* CO2 (P3121), B substituting for C, 1 in 9: PW91 (remark: doubtful: it includes the strain energy of another functional's geometry) substitution energy E_sub -3.2 eV
* monoclinic S2Se2SnZr (P2/m, No. 10), Bi on the Se site, 1 of 8 replaced: r2SCAN+D3(BJ) substitution energy E_sub 1.6 eV
* hexagonal MoS2Se2Ta (P-6m2, No. 187), Bi on the Ta site, 1 of 4 replaced: DFT (PBEsol) (remark: doubtful: it includes the strain energy of another functional's geometry) substitution energy E_sub 5.4 eV
* hexagonal Mo3NaSe3 (P6_3/m, No. 176), Li on the Na site, 1 of 4 replaced: PET-MAD-S 1.6 (machine-learned potential) substitution energy E_sub 0.4 eV
* monoclinic Lu2NbO8Ta (P2, No. 3), F on the O site (site 2 of 4), 1 of 16 replaced: DFT (PBE) substitution energy E_sub 1.0 eV
* monoclinic C7Ta5Zr2 (C2/m, No. 12), P on the C site (site 3 of 4), 1 of 21 replaced: r2SCAN+D3(BJ) (remark: doubtful: it includes the strain energy of another functional's geometry) substitution energy E_sub 1.5 eV
* trigonal Mo2S7SeW2 (P3m1, No. 156), Te on the S site (site 2 of 7), 1 of 28 replaced: MACE-MPA-0+D3(BJ) (machine-learned potential) substitution energy E_sub 1.7 eV
* WAl4 (I4/m), Mo substituting for W, 1 in 5: DFT (PBE) substitution energy E_sub -0.5 eV